DFT results

formula & space group & method & remark & result \\
\hline
C$_{17}$H$_{11}$Cl$_{2}$N$_{3}$Zn & P$\bar{1}$, triclinic & r²SCAN+rVV10 & - & effective electron mass m*$_{e}$ (∥ [01$\bar{1}$]) 0.76 m_0; m$_{e}$* at 17° from [110] 38 m_0 \\
KMo$_{2}$SbO$_{8}$ & P$\bar{1}$, triclinic & r²SCAN & - & effective mass of holes in a direction inclined at 5° to [101] 0.50 m_0; m$_{h}$ at 22° to [100] 4.8 m_0; hole effective mass m$_{h}$* at 3° from the b* axis 24 m_0 \\
AlP$_{2}$O$_{6}$F & C2/c, monoclinic & r²SCAN & - & electron density-of-states effective mass 0.54 m_0; effective density of states in the conduction band at room temperature 9.8e+18 per cm³; ΔE to next CB 1.73 eV; hole effective mass 2.6 m_0; effective hole mass for density of states calculations 5.0 m_0; effective valence band density of states (300 K) 2.8e+20 per cm³ \\
BaLaAuTe$_{3}$ & P2$_{1}$/m, monoclinic & r²SCAN+rVV10 & - & mean atomic volume 35.1 Å^3/atom \\
SmPdSn & Pnma, orthorhombic & r²SCAN & - & stiffness matrix element C$_{44}$ 44.7 GPa; stiffness matrix element C$_{55}$ 40.8 GPa; stiffness matrix element C$_{66}$ 38.7 GPa \\
La$_{2}$Mg$_{17}$ & P6$_{3}$/mmc, hexagonal & r²SCAN & - & compression modulus 40 GPa \\
Co$_{3}$Ir$_{2}$ & P2/c, monoclinic & r²SCAN & - & spontaneous magnetization 1.22 T; spin polarization at the Fermi level -25 % \\
C$_{14}$H$_{20}$MnN$_{2}$O$_{10}$ & P$\bar{1}$, triclinic & r²SCAN+rVV10 & - & Curie–Weiss temperature -0.72 K \\
AgBiPdS$_{3}$ & P2$_{1}$2$_{1}$2$_{1}$, orthorhombic & r²SCAN & - & calculated min. direct gap 0.91 eV; calculated E$_{g}$^SOC 0.79 eV \\
SrPtSn & P-62m & r²SCAN & - & Bader partial charge averaged over Sr sites 1.36 e; Bader partial charge averaged over Pt sites -1.43 e; Bader partial charge averaged over Sn sites 0.07 e \\
CsKCeF$_{6}$ & P$\bar{3}$1c, trigonal & HSE06 & - & calculated energy band gap 5.53 eV \\
V$_{2}$CSe$_{2}$ & P$\bar{3}$m1, trigonal & r²SCAN+rVV10 & metallic, and in good metals electrons carry most of the heat & bulk modulus divided by modulus of rigidity 1.45; speed of longitudinal sound waves 4.68 km s⁻¹; transverse elastic wave velocity v$_{t}$ 2.81 km s⁻¹; mean acoustic wave velocity 3.10 km s⁻¹; θ$_{Debye}$ 376 K; amorphous limit of the lattice thermal conductivity 0.95 W m⁻¹ K⁻¹ \\